Simulation summary

formula, space group, system, method, remark, result
MnPdS2, "R-3m, #166", -, MACE-MPA-0 (machine-learned potential), -, C44 16.63 GPa; Poisson's ratio (Hill) 0.346; longitudinal sound speed in the polycrystalline material 4.666 km/s; transverse sound velocity v_t of the polycrystalline aggregate 2.265 km/s; Debye characteristic temperature from elastic data 296.1 K
IrNi5Zn4 (101), "P4/mmm, #123", 7.8 Å thick film, DFT (PBEsol), -, average DOS within approximately ±0.2 eV of the Fermi level 0.816 states/eV per atom
Ta2Ti3C5, "R-3m, #166", "neutral Ti vacancy (VTi) (site 2 of 2), 40 atoms per supercell", DFT (PBEsol), -, average DOS within approximately ±0.4 eV of the Fermi level 0.275 states/eV per atom
FeIr2Rh (110), "Pmm2, #25", 8.7 Å thick film, DFT (PBEsol), not the ground state, WF 5.37 eV